At the a dielectric-dependent hybrid+SOC level, BiIn0.25Y0.75O3/Sr0.5Pb0.5ZrO3 on Sr0.5Pb0.5ZrO3(001) shows a valence band offset ΔE<sub>v</sub> (positive if lower in Sr<sub>0.5</sub>Pb<sub>0.5</sub>ZrO<sub>3</sub>) of 0.017 eV, a theoretical band gap of BiIn<sub>0.25</sub>Y<sub>0.75</sub>O<sub>3</sub> of 3.642 eV and a theoretical band gap of Sr<sub>0.5</sub>Pb<sub>0.5</sub>ZrO<sub>3</sub> of 4.310 eV.

According to HSE06, N occupying the Si site at the junction of C49 TiSi<sub>2</sub>(010) with Si(001) (1.69×10¹⁴ cm⁻²) (remark: another sort of site lies lower; the contact is strongly strained; an idealized interface; the same calculation in r2SCAN failed its lab check) has an E(Si site, interior of Si) − E(main interface site) of 2.49 eV, a dopant energy on the Si lattice site in the third Si atomic layer from the interface, relative to the primary interface site of 1.91 eV, an interfacial interstitial energy relative to the main interface site of -0.37 eV, a ΔE (Si-substitutional, 1st atomic layer of C49-TiSi<sub>2</sub>, vs. main interface site) of 0.00 eV and a ΔE(X_Si, bulk C49-TiSi<sub>2</sub>), referenced to the main interface site of 2.64 eV.

At the r2SCAN level, the crystalline Nb<sub>3</sub>HfN<sub>4</sub>/ZrO<sub>2</sub> interface (remark: a learned potential made the glass) shows a workfunction of the detached gate metal of 2.870 eV and an ideal work of separation with unrelaxed surfaces of 2.453 J m⁻².

According to r2SCAN+rVV10, a MoB (001)/SrNiF<sub>6</sub> (11-20) stack has a shortest interatomic distance across the interface of 1.35 Å and an interface dipole Δ of -2.84 eV.

According to r2SCAN+rVV10, an YPt<sub>3</sub> (110)/SrIn<sub>2</sub>P<sub>2</sub> (10-10) stack has a shortest interatomic distance across the interface of 2.19 Å and an interface dipole Δ of 1.71 eV.

According to r2SCAN+rVV10 with HSE06 band edges, Fm-3m YB12(100) on I-42d CuBSe2(101) (remark: this method failed a lab check: a barrier's change between two metals on one substrate) has an n-type Schottky barrier height of 1.76 eV and a p-type Schottky barrier height of 0.58 eV.

According to dielectric-dependent PBE0, amorphous Sc0.8Y0.2O1.5 on monolayer MoS2 (remark: a learned potential made the glass; this method failed its lab check) has a theoretical energy gap of the insulator of 5.954 eV.

At the r2SCAN with HSE06 band edges level, ScSi on AlGaN2(0001) (remark: this method failed its lab check) shows an n-type Schottky barrier height of 0.57 eV and a p-type Schottky barrier height of 3.61 eV.

According to r2SCAN+rVV10, P63/mmc Ti(10-10) on P63/mmc Ti2InN(10-10) has a work of separation W<sub>sep</sub> of 3.06 J m⁻², a shortest interatomic distance across the interface of 2.20 Å and a work function difference (Ti minus Ti<sub>2</sub>InN) of 0.10 eV.

At the r2SCAN+rVV10 with HSE06 band edges level, Pb(111) on Ta2O5(110) (B-type pentoxide structure) shows an n-type Schottky barrier height of 1.93 eV.

At the r2SCAN+rVV10 level, a VN (100)/V<sub>5</sub>Si<sub>3</sub> (100) stack shows a work of separation W<sub>sep</sub> of 3.55 J m⁻², a shortest interatomic distance across the interface of 1.94 Å and a work function difference (VN minus V<sub>5</sub>Si<sub>3</sub>) of -0.11 eV.

According to r2SCAN+rVV10, a Hf<sub>3</sub>Te<sub>2</sub> (001)/AgTaF<sub>6</sub> (001) stack has a shortest interatomic distance across the interface of 2.80 Å and an interface dipole Δ of -1.07 eV.

At the r2SCAN level, Al-doped ZrSi<sub>2</sub>(010)/Si(001) interface (Al on Si site) (1.69×10¹⁴ cm⁻²) (remark: the contact is strongly strained; an idealized interface; this method failed its lab check) shows an energy change on moving the impurity from bulk silicon to the interface of -1.24 eV, a bulk-to-interface segregation energy ΔE<sub>seg</sub> (ZrSi<sub>2</sub> bulk reference) of 0.01 eV and an energy to move the dopant from the silicon interior to the ZrSi<sub>2</sub> interior of -1.25 eV.

According to HSE06 with r2SCAN's spin-orbit shift, 1L-WTe<sub>2</sub>/1L-MoTeS (remark: unreliable, as it has next to no gap) has a theoretical band gap of MoTeS of 1.490 eV and a theoretical band gap of WTe<sub>2</sub> of 1.139 eV.

At the r2SCAN+rVV10 with dielectric-dependent hybrid r2SCAN band edges level, the Ga<sub>2</sub>AsP (001) [zincblende (100)]/cubic ZnS (100) interface, coincidence cell 2 (remark: not checked against measurements) shows a valence band offset ΔE<sub>v</sub> (positive if lower in ZnS) of 1.33 eV and a conduction band offset ΔE<sub>c</sub> (positive if lower in ZnS) of -0.79 eV.

According to r2SCAN with HSE06 band edges, Li on CdS(10-10) (remark: this method failed a lab check: a barrier's change between two contacts on one III–V crystal; this method failed a lab check: a barrier's change between two nitrides or other such compounds on Si or Ge) has an n-type Schottky barrier height of -0.38 eV and a p-type Schottky barrier height of 2.55 eV.